Simulation summary

cotunnite-type SrCl2 (Pnma) by r2SCAN+rVV10 → magnetic moment 0.00 μB/atom
L12 WCo$_{3}$ by DFT (PBE) → magnetic moment 0.19 μB/atom
TiTaC2 (R-3m) by r2SCAN meta-GGA → magnetic moment 0.00 μB/atom
copper magnesium aluminum telluride (Cu$_{9}$Mg$_{7}$Al$_{9}$Te$_{25}$) (P1, #1) by r2SCAN meta-GGA → magnetic moment 0.00 μB/atom
CsBO2 (C2) by r2SCAN+rVV10 → magnetic moment 0.00 μB/atom
hexagonal Laves phase Mn$_{2}$Co$_{3}$Ge (P6$_{3}$/mmc, #194) by r2SCAN meta-GGA → magnetic moment 2.13 μB/atom
lanthanum zinc nickel oxide (La$_{2}$ZnNiO$_{6}$) (R$\bar{3}$, #148) by r2SCAN+U → magnetic moment 0.00 μB/atom
lanthanum gold oxide (LaAuO$_{2}$) (R$\bar{3}$m, #166) by r2SCAN+rVV10 → magnetic moment 0.00 μB/atom